First-principles data

crystal  symmetry  case  functional  remark  result
monoclinic ZrO2  P21/c  Mg on Zr's site next to Si on Zr's site, charge -1, spin 1/2, about C1 symmetry, nucleus: Mg with 7 O at 2.04 to 2.42 Å, part of the defect, 4.79 Å from the atom with the most spin  DD-PBE0 on HSE06 geometries  this charge is never the stable one  e²qQ/h for ²⁵Mg 4.72 MHz; ∫(ρ↑ − ρ↓) dV over the atom's Voronoi cell 0.001 electrons
corundum (Al2O3)  -  nearest-neighbor Mg_Al–Cu_i pair, charge -1, spin 1/2, about C3 symmetry, nucleus: Mg with 6 O at 1.91 to 2.20 Å, part of the defect, 2.48 Å from the atom with the most spin  PBEsol on HSE06 geometries  this charge is never the stable one  e²qQ/h for ²⁵Mg 12.5 MHz; ∫(ρ↑ − ρ↓) dV over the atom's Voronoi cell 0.001 electrons
MgO  -  nearest-neighbor Na_Mg–V_Mg pair, charge -1, spin 1, about C2v symmetry, nucleus: Mg with 6 O at 2.04 to 2.15 Å, 2.15 Å from the atom with the most spin, mean of 4 alike  r2SCAN on HSE06 geometries  -  e²qQ/h for ²⁵Mg 3.53 MHz; ∫(ρ↑ − ρ↓) dV over the atom's Voronoi cell -0.006 electrons
4H-SiC  P63mc  nearest-neighbor Mg_Si–O_C pair, 4H polytype, charge -1, spin 1/2, on the hexagonal site of C and the quasi-cubic site of Si, about Cs symmetry, nucleus: Mg with 1 O at 2.05 Å and 3 C at 2.07 to 2.10 Å, part of the defect, 3.42 Å from the atom with the most spin  r2SCAN on HSE06 geometries  -  e²qQ/h for ²⁵Mg 13.6 MHz; ∫(ρ↑ − ρ↓) dV over the atom's Voronoi cell 0.002 electrons
monoclinic Ga2O3  -  nearest-neighbor Mg_Ga–Mg_Ga pair, charge +1, spin 3/2, on the Ga site with 6 O at a mean 2.00 Å and the Ga site with 6 O at a mean 2.00 Å, about C1 symmetry, nucleus: Mg with 6 O at 2.01 to 2.15 Å, part of the defect, 3.58 Å from the atom with the most spin  DFT-HSE06  -  e²qQ/h for ²⁵Mg -4.74 MHz; asymmetry parameter η 0.54; ∫(ρ↑ − ρ↓) dV over the atom's Voronoi cell -0.003 electrons; spin-up minus spin-down s occupation in the atom's PAW sphere -0.001 electrons; p-orbital spin population in the atom's PAW sphere -0.001 electrons
diamond (C)  -  nearest-neighbor Mg_C–O_C pair, charge +1, spin 3/2, about Cs symmetry, nucleus: Mg with 1 O at 1.72 Å and 10 C at 1.87 to 2.58 Å, part of the defect, 2.35 Å from the atom with the most spin  DD-PBE0 on HSE06 geometries  the ground state is unsure  e²qQ/h for ²⁵Mg -22.8 MHz; ∫(ρ↑ − ρ↓) dV over the atom's Voronoi cell 0.132 electrons
monoclinic HfO2  -  nearest-neighbor Mg_Hf–Zr_Hf pair, charge -1, spin 1/2, about C1 symmetry, nucleus: Mg with 6 O at 2.02 to 2.24 Å, part of the defect, 2.17 Å from the atom with the most spin  DD-PBE0 on HSE06 geometries  this charge is never the stable one  e²qQ/h for ²⁵Mg 4.62 MHz; ∫(ρ↑ − ρ↓) dV over the atom's Voronoi cell -0.004 electrons